Calculated properties

| Formula | Symmetry | Case | Method | Remark | Isotropic ¹¹⁹Sn hyperfine coupling constant A_iso [MHz] | Axial component b of the tin-119 hyperfine tensor (A∥ = A_iso + 2b) [MHz] |
|---|---|---|---|---|---|---|
| rutile SnO₂ | P4₂/mnm, No. 136 | oxygen–tin divacancy (Vac_O–Vac_Sn), charge -1, spin 1/2, about C1 symmetry, nucleus: Sn with 6 O at 1.97 to 2.10 Å, 5.04 Å from the atom with the most spin | r2SCAN on HSE06 geometries | the isotropic part lacks core polarization | 27.4 | -1.11 |